With HSE06 on r²SCAN+rVV10 geometries, we obtain for Y-doped layered hexagonal Al0.67Sc0.33N (16.7% of cation sites, layers held flat) (wz (0001) in-plane lattice, ε∥ = +1%, 1 SQS, Al24Sc16Y8N48) (remark: not checked against measurements) a valence band maximum relative to that of the wurtzite film, aligned at the anions of 1.01 eV and an E_CBM − E_CBM(wurtzite film), aligned at the anions of -0.66 eV.

Calculations on GaN in the flat-layer P6_3/mmc-type hexagonal structure (planarity imposed), with Zn on 8.33% and Hf on 8.33% of cation sites (wz (0001) in-plane lattice, ε∥ = -2%, 1 SQS, Ga40Zn4Hf4N48) with HSE06 on r²SCAN+rVV10 geometries (remark: not checked against measurements) yield a valence band maximum relative to that of the wurtzite film, aligned at the anions of 0.07 eV and an E_CBM − E_CBM(wurtzite film), aligned at the anions of -0.06 eV.

Calculations on GaN in the flat-layer P6_3/mmc-type hexagonal structure (planarity imposed), with Zn on 8.33% and Si on 8.33% of cation sites (wz (0001) in-plane lattice, ε∥ = 0%, 1 SQS, Ga40Zn4Si4N48) with HSE06 on r²SCAN+rVV10 geometries (remark: not checked against measurements) yield a valence band maximum relative to that of the wurtzite film, aligned at the anions of 0.08 eV and an E_CBM − E_CBM(wurtzite film), aligned at the anions of 0.13 eV.

With HSE06 on r²SCAN+rVV10 geometries, we obtain for layered hexagonal AlN, held flat, with Si substituted on 6.25% of cation sites and 2.08% of cation sites left vacant for charge compensation (wz (0001) in-plane lattice, ε∥ = +3%, 1 SQS, Al44Si3N48) (remark: not checked against measurements) a valence band maximum relative to that of the wurtzite film, aligned at the anions of 0.10 eV and an E_CBM − E_CBM(wurtzite film), aligned at the anions of 0.84 eV.